Calculated properties

HSE06//r2SCAN+rVV10 predicts that the reaction HCl(g) → HCl(surface, split or whole) on HCl-dosed hydroxylated m-ZrO2(-111), 4.5 bridging OH/nm² before dosing and 1.5 HCl/nm² adsorbed (1.33 nm² supercell) (remark: not checked against measurements; a rebuilt layer, which a real surface needn't reach) has a ΔEr averaged over coverage from 0 to this value of -1.63 eV and a mean differential reaction energy over the coverage step from 0.8 per nm² to this coverage of -1.62 eV.
RPBE//r2SCAN+rVV10 predicts that the reaction O(surface) + 1/2 S2(g) → S(surface) + 1/2 O2(g) on originally bare m-HfO2(-111) slab with 1.5 S atoms/nm² substituted on O sites (1.31 nm² supercell) (remark: not checked against measurements) has a ΔEr averaged over coverage from 0 to this value of 1.40 eV.
r2SCAN+rVV10 predicts that the reaction HCl(g) → HCl(surface, split or whole) on Si0.5Ge0.5(100)-(2×1) bearing one H on each dimer atom, following adsorption of 4.9 HCl per square nanometre (1.23 nm² supercell) (remark: this method missed its lab check on metals; a rebuilt layer, which a real surface needn't reach; one random arrangement of the alloy) has a ΔEr averaged over coverage from 0 to this value of -0.83 eV and a mean differential reaction energy over the coverage step from 3.3 per nm² to this coverage of -0.75 eV.
r2SCAN+rVV10 predicts that the reaction 1/2 H2(g) → H(surface) on initially clean Al(110) after adsorption of 1.1 H atoms per nm² (0.90 nm² supercell) (remark: this method missed its lab check) has a ΔEr averaged over coverage from 0 to this value of 0.02 eV.
r2SCAN+rVV10 gives the reaction NH2(surface) + HF(g) → F(surface) + NH3(g) on AlN(0001), with NH2 on three in four of the top Al atoms and NH3 on the rest, after replacing 1.0 NH2 per nm² by F (1.00 nm² cell) (remark: not checked against measurements; the polar slab has an unscreened field) a ΔEr averaged over coverage from 0 to this value of -1.72 eV.
rev-vdW-DF2//r2SCAN+rVV10 predicts that the reaction H(surface) + HCl(g) → Cl(surface) + H2(g) on H-terminated Si(110) (one H per top Si atom) with 2.4 H per nm² replaced by Cl (1.25 nm² supercell) (remark: r2SCAN+rVV10 missed its lab check on metals) has a ΔEr averaged over coverage from 0 to this value of -0.83 eV and a mean differential reaction energy over the coverage step from 0.8 per nm² to this coverage of -0.83 eV.
rev-vdW-DF2//r2SCAN+rVV10 gives the reaction 1/2 H2(g) → H(surface) on H-covered RuAl(110) at a coverage of 1.0 H atoms/nm², starting from the clean surface (1.00 nm² supercell) (remark: r2SCAN+rVV10 missed its lab check; r2SCAN+rVV10's magnetism here may be an artefact) a ΔEr averaged over coverage from 0 to this value of -0.64 eV.
r2SCAN+rVV10 predicts that the reaction 1/2 F2(g) → F(surface) on initially bare W(110), after adsorbing 14.2 F per nm² (0.85 nm² cell) (remark: this method missed its lab check) has a ΔEr averaged over coverage from 0 to this value of -4.16 eV and a mean differential reaction energy over the coverage step from 10.6 per nm² to this coverage of -4.04 eV.
RPBE//r2SCAN+rVV10 gives the reaction 1/2 F2(g) → F(surface) on initially clean Ru(0001) after adsorption of 4.0 F atoms per nm² (0.76 nm² supercell) (remark: r2SCAN+rVV10 missed its lab check) a ΔEr averaged over coverage from 0 to this value of -2.74 eV and a mean differential reaction energy over the coverage step from 1.3 per nm² to this coverage of -2.73 eV.
r2SCAN+rVV10 gives the reaction HF(g) → HF(surface, split or whole) on reconstructed, initially bare β-Ga2O3(010) surface with 2.9 HF/nm² adsorbed (1.37 nm² supercell) (remark: not checked against measurements; a rebuilt layer, which a real surface needn't reach) a ΔEr averaged over coverage from 0 to this value of -2.29 eV and a mean differential reaction energy over the coverage step from 0.7 per nm² to this coverage of -2.21 eV.
r2SCAN+rVV10 predicts that the reaction O(surface) + 2 HF(g) → 2 F(surface) + H2O(g) on fluorinated ZnO(0001) (wurtzite, starting from 5.6 bridging F/nm², 2.8 O/nm² removed, 2 F added per removed O) (1.08 nm² supercell) (remark: not checked against measurements; a rebuilt layer, which a real surface needn't reach; the polar slab has an unscreened field) has a ΔEr averaged over coverage from 0 to this value of -1.83 eV and a mean differential reaction energy over the coverage step from 1.9 per nm² to this coverage of -1.78 eV.
HSE06//r2SCAN+rVV10 gives the reaction OH(surface) + 1/2 Cl2(g) → Cl(surface) + 1/2 O2(g) + 1/2 H2(g) on (0001) surface of β-Si3N4 bearing 6.0 OH and 6.0 NH per nm², after 2.0 OH per nm² were replaced by Cl (1.50 nm² supercell) (remark: not checked against measurements; the starting surface has a lower form) a ΔEr averaged over coverage from 0 to this value of 1.90 eV.
RPBE//r2SCAN+rVV10 predicts that the reaction HF(g) → F(surface) + 1/2 H2(g) on initially clean Ir(111) after adsorption of 7.9 F atoms per nm² (0.76 nm² supercell) (remark: r2SCAN+rVV10 missed its lab check) has a ΔEr averaged over coverage from 0 to this value of 0.61 eV.
RPBE//r2SCAN+rVV10 gives the reaction HF(g) → HF(surface, split or whole) on initially bare GaAs(110), after adsorbing 6.7 HF per nm² (1.35 nm² cell) (remark: r2SCAN+rVV10 missed its lab check on metals) a ΔEr averaged over coverage from 0 to this value of -0.47 eV and a mean differential reaction energy over the coverage step from 4.4 per nm² to this coverage of -0.19 eV.
HSE06//r2SCAN+rVV10 predicts that the reaction O(surface) + Br2(g) → 2 Br(surface) + 1/2 O2(g) on initially bare α-Al2O3(0001) with 5.1 × 10¹⁴ O atoms/cm² each replaced by 2 Br (1.37 nm² supercell) (remark: not checked against measurements; a rebuilt layer, which a real surface needn't reach) has a ΔEr averaged over coverage from 0 to this value of 0.95 eV.
r2SCAN+rVV10 gives the reaction HCl(g) → HCl(surface, split or whole) on initially bare InP(110) surface at HCl coverage of 4.1 nm⁻² (1.47 nm² supercell) (remark: this method missed its lab check on metals) a ΔEr averaged over coverage from 0 to this value of -1.72 eV and a mean differential reaction energy over the coverage step from 2.0 per nm² to this coverage of -1.79 eV.
r2SCAN+rVV10 predicts that the reaction HCl(g) → Cl(surface) + 1/2 H2(g) on initially bare Pt(110), after adsorbing 4.6 Cl per nm² (0.87 nm² cell) (remark: this method missed its lab check; its electronic state is in doubt; r2SCAN+rVV10's magnetism here may be an artefact) has a ΔEr averaged over coverage from 0 to this value of -1.22 eV.
rev-vdW-DF2//r2SCAN+rVV10 predicts that the reaction O(g) → O(surface) on initially clean Rh(100) after adsorption of 0.9 O atoms per nm² (1.15 nm² supercell) (remark: r2SCAN+rVV10 missed its lab check) has a ΔEr averaged over coverage from 0 to this value of -5.28 eV.
r2SCAN+rVV10 predicts that the reaction 1/2 F2(g) → F(surface) on initially clean Mo(100) after adsorption of 7.6 F atoms per nm² (0.79 nm² supercell) (remark: this method missed its lab check; r2SCAN+rVV10's magnetism here may be an artefact) has a ΔEr averaged over coverage from 0 to this value of -4.60 eV and a mean differential reaction energy over the coverage step from 5.1 per nm² to this coverage of -4.63 eV.
r2SCAN+rVV10 predicts that the reaction 1/2 O2(g) → O(surface) on initially clean Cu(100) after adsorption of 15.8 O atoms per nm² (1.01 nm² supercell) (remark: this method missed its lab check; a rebuilt layer, which a real surface needn't reach; r2SCAN+rVV10's magnetism here may be an artefact) has a ΔEr averaged over coverage from 0 to this value of -1.60 eV and a mean differential reaction energy over the coverage step from 11.8 per nm² to this coverage of -1.20 eV.
rev-vdW-DF2//r2SCAN+rVV10 gives the reaction Cl(g) → Cl(surface) on initially clean Ag(100) after adsorption of 12.0 Cl atoms per nm² (1.33 nm² supercell) (remark: r2SCAN+rVV10 missed its lab check; a rebuilt layer, which a real surface needn't reach) a ΔEr averaged over coverage from 0 to this value of -2.77 eV.
r2SCAN+rVV10 gives the reaction HCl(g) → HCl(surface, split or whole) on initially bare rutile SnO2(110), after adsorbing 2.3 HCl per nm² (1.29 nm² cell) (remark: not checked against measurements; sensitive to the slab's thickness) a ΔEr averaged over coverage from 0 to this value of -2.46 eV and a mean differential reaction energy over the coverage step from 1.6 per nm² to this coverage of -2.35 eV.
RPBE//r2SCAN+rVV10 gives the reaction HCl(g) → HCl(surface, split or whole) on HCl-modified hydroxylated α-quartz SiO2(0001), starting from 9.7 geminal silanols per nm² and adsorbing 4.2 HCl per nm² (1.44 nm² supercell) (remark: not checked against measurements) a ΔEr averaged over coverage from 0 to this value of -0.01 eV and a mean differential reaction energy over the coverage step from 2.8 per nm² to this coverage of 0.00 eV.
RPBE//r2SCAN+rVV10 gives the reaction HCl(g) → HCl(surface, split or whole) on surface of amorphous InGaZnO4, initially clean, with HCl adsorbed at an areal density of 1.7 nm⁻² (1.16 nm² supercell) (remark: not checked against measurements; a rebuilt layer, which a real surface needn't reach; one patch of a glass that a learned potential made) a ΔEr averaged over coverage from 0 to this value of -1.71 eV and a mean differential reaction energy over the coverage step from 0.9 per nm² to this coverage of -1.58 eV.
RPBE//r2SCAN+rVV10 predicts that the reaction 1/2 O2(g) → O(surface) on monolayer MoS2 with 2.9 O per nm² adsorbed (1.40 nm² supercell) (remark: not checked against measurements; this coverage is unstable against its neighbours, or a lower structure was missed) has a ΔEr averaged over coverage from 0 to this value of -0.23 eV and a mean differential reaction energy over the coverage step from 0.7 per nm² to this coverage of -0.22 eV.
r2SCAN+rVV10 predicts that the reaction 1/2 Cl2(g) → Cl(surface) on initially clean Ni(111) after adsorption of 4.8 Cl atoms per nm² (0.62 nm² supercell) (remark: this method missed its lab check; its electronic state is in doubt) has a ΔEr averaged over coverage from 0 to this value of -2.58 eV and a mean differential reaction energy over the coverage step from 1.6 per nm² to this coverage of -2.59 eV.
RPBE//r2SCAN+rVV10 predicts that the reaction HF(g) → HF(surface, split or whole) on HF-adsorbed anatase TiO2(101) (1.7 HF/nm², initially bare) (1.16 nm² supercell) (remark: not checked against measurements) has a ΔEr averaged over coverage from 0 to this value of -0.73 eV and a mean differential reaction energy over the coverage step from 0.9 per nm² to this coverage of -0.76 eV.
RPBE//r2SCAN+rVV10 predicts that the reaction Cl(g) → Cl(surface) on Cl-covered TiN(100) at a coverage of 11.2 Cl atoms/nm², starting from the clean surface (0.71 nm² supercell) (remark: not checked against measurements; a rebuilt layer, which a real surface needn't reach) has a ΔEr averaged over coverage from 0 to this value of -2.67 eV.
rev-vdW-DF2//r2SCAN+rVV10 gives the reaction OH(surface) + HCl(g) → Cl(surface) + H2O(g) on rearranged form of hydroxylated hexagonal La2O3(0001), with OH, after replacing 2.5 OH per nm² by Cl (1.20 nm² cell) (remark: not checked against measurements) a ΔEr averaged over coverage from 0 to this value of -1.01 eV and a mean differential reaction energy over the coverage step from 0.8 per nm² to this coverage of -0.86 eV.
r2SCAN+rVV10 gives the reaction N(g) → N(surface) on N-covered NiAl(110) at a coverage of 13.0 N atoms/nm², starting from the clean surface (0.92 nm² supercell) (remark: this method missed its lab check; a rebuilt layer, which a real surface needn't reach) a ΔEr averaged over coverage from 0 to this value of -5.44 eV.
rev-vdW-DF2//r2SCAN+rVV10 gives the reaction O(surface) + 2 HF(g) → 2 F(surface) + H2O(g) on fluorinated bixbyite In2O3(111), with 3.4 bridging F per nm², after replacing 1.7 O per nm² by 2 F each (1.78 nm² supercell) (remark: not checked against measurements) a ΔEr averaged over coverage from 0 to this value of -1.19 eV and a mean differential reaction energy over the coverage step from 1.1 per nm² to this coverage of -1.26 eV.
r2SCAN+rVV10 predicts that the reaction O(surface) + 2 HF(g) → 2 F(surface) + H2O(g) on initially bare α-MoO3(010), after replacing 1.5 O per nm² by 2 F each (1.29 nm² cell) (remark: not checked against measurements; the slab may be too thin) has a ΔEr averaged over coverage from 0 to this value of -0.32 eV and a mean differential reaction energy over the coverage step from 0.8 per nm² to this coverage of -0.64 eV.